Calculated properties

Formula; Symmetry; Case; Method; Remark; Result
HfMoS3Te; #156; -; rev-vdW-DF2; -; density of states within about 0.2 eV of the Fermi energy 0.531 states/eV per atom
CrMoO6 (chromium molybdenum oxide); #38; lattice parameters set to WMoO6 values; GGA-PBE; doubtful; density of states within about 0.2 eV of the Fermi energy 0.163 states/eV per atom
ZrTiNb2N4 (zirconium titanium niobium nitride); #160; (0001) biaxial strain, ε = +2%; MS2; -; density of states within about 0.2 eV of the Fermi energy 0.404 states/eV per atom
HfVS4; P-6m2; -; PBE+D3(BJ); -; "density of states within about 0.2 eV of the Fermi energy 0.303 states/eV per atom; spin polarisation in the vicinity of the Fermi level -52.28 %; largest atomic spin magnetic moment 0.826 Bohr magnetons"
TaSe2; -; sheet, on the lattice of MoSe2; PBE+rVV10L; -; density of states within about 0.2 eV of the Fermi energy 0.937 states/eV per atom
intermetallic Fe2PdNi; #123; (001) biaxial strain, ε = +3%; revTPSS; -; "density of states within about 0.2 eV of the Fermi energy 0.668 states/eV per atom; average Fermi velocity 4.591 10⁵ m/s; spin polarisation in the vicinity of the Fermi level -56.07 %; largest atomic spin magnetic moment 2.843 Bohr magnetons"
CaAlGe; P-6m2; -; r²SCAN; -; "density of states within about 0.2 eV of the Fermi energy 0.327 states/eV per atom; average Fermi velocity 6.976 10⁵ m/s"
LiNiO2; C2/m; -; WC; doubtful; "density of states within about 0.2 eV of the Fermi energy 0.237 states/eV per atom; spin polarisation in the vicinity of the Fermi level 99.17 %"
intermetallic Pt2Bi; #129; -; TPSS; -; density of states within about 0.2 eV of the Fermi energy 0.495 states/eV per atom
GaS (gallium sulfide); #194; initial structure: NiAs type; r2SCAN+D3(BJ); -; "density of states within about 0.2 eV of the Fermi energy 0.279 states/eV per atom; average Fermi velocity 8.068 10⁵ m/s"
YNbAs2Cl2; #187; -; PBE+D3(BJ); -; density of states within about 0.2 eV of the Fermi energy 0.742 states/eV per atom
CoNi3Si4 (cobalt nickel silicide); #6; lattice parameters set to CoNi3Ge4 values; GGA-PBEsol; -; density of states within about 0.2 eV of the Fermi energy 0.323 states/eV per atom